First-principles data

α-GaN, substitutional Nb impurity at the Ga site, in its lowest form at each charge by HSE06 (remark: not checked against measurements) -> hydrostatic strain-induced shift in formation energy for charge state q = +2 at ΔV/V = -1.5%, with E_F at the valence band maximum 119 meV, hydrostatic strain-induced shift in formation energy for charge state q = +2 at ΔV/V = +1.5%, with E_F at the valence band maximum -115 meV, formation enthalpy change of the defect in charge state +2 with -2% equibiaxial strain in the (001) plane, Fermi energy at the valence-band edge 426 meV, formation enthalpy change of the defect in charge state +2 with +2% equibiaxial strain in the (001) plane, Fermi energy at the valence-band edge -148 meV, formation enthalpy change of the defect in charge state +2 with uniaxial loading along [100] to -1% strain, preferred orientation, Fermi energy at the valence-band edge 145 meV, formation enthalpy change of the defect in charge state +2 with uniaxial loading along [100] to +1% strain, preferred orientation, Fermi energy at the valence-band edge -1 meV
C at the Si site near the SiO2/polar 4H-SiC interfaces, model no. 3, 5.1 Å into the amorphous SiO2 from interface 1, the Si face, (0001), of 4H-SiC against SiO2, at a site bonded to 4 O by r2SCAN (remark: one site in one model; includes a wider rearrangement of the stack; its depth differs with its charge; the same calculation in HSE06 missed its lab check) -> effective U for charge state -1 0.37 eV
Cu replacing Si at the coincidence heterointerface of the tetragonal polymorph of WSi2, (110) face, and the N-terminated (111) face of TiN, one solute atom per 0.71 nm², matched at 4:9 surface cells, rotated by 0.2°, TiN strained by 1.2% and 0.4% by RPBE (remark: not checked against measurements; an idealized interface, with no sites tried inside the TiN) -> energy change on moving the solute from a substitutional site in bulk WSi2 to the most stable segregation site -0.06 eV
Ti5Si3 (space group P63/mcm), C trapped at a vacancy of Si, C next to 6 Ti, including the vacancy's formation, C taken from diamond, removed Si referred to the pure element by RPBE on rescaled r²SCAN geometries (remark: not checked against measurements) -> E_sol (no ZPE) 1.70 eV
amorphous ternary oxide containing indium and zinc in a mole ratio of 5 to 1, H atom (neighbours Zn at 1.69 Å (which has 3 O), In at 1.98 Å (5 O); nearest O at 2.57 and 2.60 Å) at interstitial H (charge -1; as H on metal; nearest metals Zn at 1.7 Å, In at 2.0 Å, Zn at 2.5 Å, Zn at 3.2 Å and In at 3.3 Å) by HSE06 on r²SCAN geometries (remark: such values missed their lab check, which had only other elements; a learned potential made the glass; usually not the lowest form at this charge) -> ²H QCC (C_Q) 0.038 MHz, asymmetry parameter η of the electric field gradient tensor 0.82
hydroxylated hexagonal La2O3(0001), with 10.0 OH per nm², O atom (bonded to H and C, and to La of the surface; accepting 2 H bonds from O, donating an H bond to O) of intact adsorbed iPrOH, coverage 0.83 per nm² by r²SCAN ΔSCF on r²SCAN+rVV10 geometries (remark: not checked against measurements; one of several forms of this termination; the surface is metastable, as it has a lower form; a little less sure, as it converged slowly) -> O 1s XPS binding-energy shift w.r.t. O bonded to H and C in gas-phase (CH3)2CHOH -2.67 eV, final-state (screening) part of the O 1s shift (relative to O bonded to H and C in gaseous iPrOH) -1.96 eV
reaction Si3H8* + F* → SiH3SiH2SiH2* + HF* on Si-terminated IrSi(011) (axes b < a < c) precovered with 5.1 F per nm², 1.57 nm² cell by rev-vdW-DF2 (remark: this method missed its lab check on clean surfaces' barriers; an adsorbed state may be short-lived; it may split as it lands; the surface itself rearranges; the layer rearranges into a higher form than its reference, and a lower one may exist; the barrier may be too high, as the path starts above the reactants' lowest state; only an estimate, as no saddle converged; further bonds break past the saddle) -> activation energy E_a (reference: reactants adsorbed separately) 0.97 eV
m-HfO2(-111) chlorinated to 9.2 Cl per nm², reaction Hf(acnac)2* + 2 Cl* → Hf vacancy + HfCl2(acnac)2(g) (acnac = 4-iminopent-2-en-2-olate) at a top Hf atom (originally bonded to 4 O and 3 Cl), 1.31 nm² cell by ωB97M-V//r²SCAN+rVV10 (remark: not checked against measurements; includes the strain of a crowded layer; may include a rearrangement of the surface) -> ΔE_des of the etch product 2.72 eV